{"formula": "clean NiSi(010) slab (Miller indices referred to the Pnma cell with b shortest)", "case": "surface Si atom (bonded to H, 4 Ni and Si; 0.2 Å above the adsorbate-free surface's top heavy atom) beside reacted PH3 (split into PH2 (on Si) and H (on Si)), adsorbate coverage of 0.89 per nm²", "xc": "r²SCAN+rVV10", "remark": "the thin slab distorts; the surface is metastable, as it has a lower form; other products may be lower", "length of the Si–H bond [Å]": 1.50, "shortest Si–Ni bond length [Å]": 2.27, "distance from Si to its farthest bonded Ni neighbor [Å]": 2.42, "Si-Si bond distance [Å]": 2.49}
{"formula": "Y3Cu4Sn4", "sg": "Immm", "case": "relaxed using the r2SCAN functional, a the shortest axis and c the longest", "xc": "r²SCAN with spin–orbit coupling + Boltzmann transport with a constant mean free path", "remark": "not checked against measurements", "three-axis average of the transverse orbital MR at a field-mean free path product of 100 T nm [%]": 1.6, "three-axis average of the transverse orbital MR at a field-mean free path product of 1000 T nm [%]": 41, "orbital Δρ/ρ (B ∥ I, three-axis average, Bℓ = 100 T nm) [%]": 0.47, "orbital Δρ/ρ (B ∥ I, three-axis average, Bℓ = 1000 T nm) [%]": 10}
{"formula": "initially bare anatase TiO2(101), after replacing 7.8 O per nm² by S", "case": "A = 1.16 nm² per surface cell", "xc": "rev-vdW-DF2//r²SCAN+rVV10", "vacuum potential energy step change from the unmodified surface, relative to the deep-slab potential [eV]": 0.71}
{"formula": "In_Co defect 4.3 Å beneath the Co/Si-terminated (100) surface of CoSi", "xc": "rev-vdW-DF2", "remark": "this method missed its lab check on pure metals; the clean slab may be magnetic", "substitutional formation energy E_f (μ_In from gaseous InH3 minus 3/2 H2, μ_Co from ferromagnetic solid Co) [eV]": 2.18}
{"formula": "the gas-phase reaction PdCp(allyl) + H2 → PdCpH + propene", "xc": "PBE0-D3(BJ)", "remark": "not checked against measurements; oxidative addition wasn't searched", "enthalpy of activation at 298 K (one step, relative to separated reactants) [kJ mol⁻¹]": 120.3, "S(TS) − ΣS(separated reactants) at 298 K and 1 bar, one step [J/(mol K)]": -107}
{"formula": "Ge(100)-(2×1), with one H on each dimer atom", "case": "reaction PH3 → PH2* + H*, 1.28 nm² cell", "xc": "optB88-vdW//r²SCAN+rVV10", "remark": "not checked against measurements", "adsorbed-product state energy with respect to the isolated reactants [eV]": -0.20}
{"formula": "CH2C(C)NCHC(ads) → CHC(C)NCHC(ads) + H(ads) on the Ni(111) surface", "xc": "rev-vdW-DF2", "d(C–H) at the transition state for the bond being cleaved [Å]": 1.78, "TS imaginary mode frequency with a frozen slab (absolute value) [cm^-1]": 793, "q_Bader(ads) at the TS [e]": -1.13, "E_ZPE(TS) − E_ZPE(IS) [eV]": -0.15}
{"formula": "ZrSi", "sg": "Cmcm", "case": "interstitial Si", "xc": "PBEsol + transition-state theory with r²SCAN vibrations", "remark": "the same calculation in r2SCAN missed its lab check on diffusion in compounds", "log10 of the defect diffusion coefficient along the c axis in cm²/s at 300 °C": -18.5}
{"formula": "a-InGaZnO (In:Ga:Zn = 4:2:3)", "case": "Zn atom (neighbours O at 1.95, 1.99, 2.01 and 2.19 Å; nearest metal Zn at 2.77 Å; 2.56 Å from the defect) at an O vacancy (charge +2; the missing O was bonded to 2 In, 1 Ga and 1 Zn; nearest metals Ga at 2.0 Å, In at 2.1 Å, In at 2.5 Å, Zn at 2.6 Å and Zn at 3.2 Å)", "xc": "HSE06 ΔSCF on r²SCAN geometries", "remark": "not checked against measurements; a learned potential made the glass; without the cell's charged background, about 0.2 eV higher per unit of positive charge", "ΔBE(Zn 2p) relative to the Zn mean in the defect-free film [eV]": 1.00}
{"formula": "clean α-Al2O3(0001) slab", "case": "C atom (in C3H5O2; bonded to 3 H and C) of reacted EtCOOH (split into C3H5O2 (on Al) and H (on O)), adsorbate coverage of 0.73 per nm²", "xc": "r²SCAN on r²SCAN+rVV10 geometries", "remark": "other products may be lower", "atoms-in-molecules (AIM) charge on C in the ground state [e]": 0.02, "final-state Bader charge of C, including the core-hole charge [e]": -1.11, "gain in QTAIM electron population of the adsorbate due to the core hole (exaggerates the charge transfer)": 0.06}
{"formula": "B2 LuZn", "sg": "Pm-3m", "case": "r2SCAN structure", "xc": "LAK", "areal ballistic conductance for transport normal to the (001) plane [×10¹⁵ S/m²]": 0.615, "areal ballistic conductance for transport normal to the (110) plane [×10¹⁵ S/m²]": 0.697, "areal ballistic conductance for transport normal to the (111) plane [×10¹⁵ S/m²]": 0.714}
{"formula": "second transition state in the aqueous cleavage of the B-O bond of BF2-OSi(OH)3 (a cluster model of borosilicate glass) by F⁻", "case": "3 further explicit waters, etchant at 1 mol/L, associative path; at this point: H transfer", "xc": "B3LYP-D4/C-PCM", "d(B–O) for the bond to the leaving group [Å]": 1.472, "imaginary frequency (absolute value) [cm^-1]": 320}
{"formula": "Ti-doped polar orthorhombic Hf0.5Zr0.5O2 (Pca2₁) with Ti on 6.25% of cation sites", "case": "-3% biaxially strained (111) film, disorder represented by a single Hf15Zr15Ti2O64 SQS, concerted polarization flip, polar and spacer layers exchanging roles", "xc": "r2SCAN meta-GGA", "remark": "the same calculation in r2SCAN+rVV10 missed its lab check; real films switch at far lower fields", "intrinsic coercive field from max. dE/dP along the path, forward switching [MV/cm]": 11.0, "Ec,int from the path's maximum slope, backward direction [MV/cm]": 11.0}
{"formula": "an O vacancy with added Cl near the interface of amorphous SiO2 on amorphous InGaZnO4 (model 2)", "case": "0.4 Å into the amorphous SiO2 from interface 1", "xc": "HISS", "remark": "one site in one model; shallow levels aren't counted; includes a wider rearrangement of the stack", "Fermi-level-independent charge state in the band gap of amorphous InGaZnO4 [e]": 1}
{"formula": "InGaZnO4 (amorphous, low density, 4.75 g/cm³)", "case": "O atom (bonded to 4 Zn at 1.95 to 2.03 Å), melt-quench model no. 2, without defects", "xc": "LAK on r²SCAN geometries", "remark": "such values missed their lab check; a learned potential made the glass", "¹⁷O QCC (C_Q) [MHz]": 2.87}
{"formula": "hydrogenated amorphous silicon carbide (a-SiC:H, 42 at.% H, Si40C44H60 cell)", "case": "one N2 molecule, bottleneck site of one supercell, within a ring formed by 12 Si and 12 C atoms, centred 1.37 Å from the closest atom of the undistorted network, shortest contact N···H = 2.19 Å", "xc": "rev-vdW-DF2 on r²SCAN+rVV10 geometries", "remark": "not checked against measurements; the glass is a bond-switching model", "bottleneck energy of the easiest permeation path through the glass, relative to the permeant in vacuum [eV]": 2.24, "Ea for diffusion (highest transition state on the easiest route through the glass vs. the most stable site) [eV]": 1.84}